Computed values

r²SCAN gives YMo₂Si₂C [No. 123] a phonon-limited basal-plane resistivity at 300 K of 58.25 μΩ-cm, a c-axis electron-phonon resistivity at 300 K of 60.57 μΩ-cm, a total EPC strength λ of 0.906 and an electron MFP at 300 K of 3.041 nm.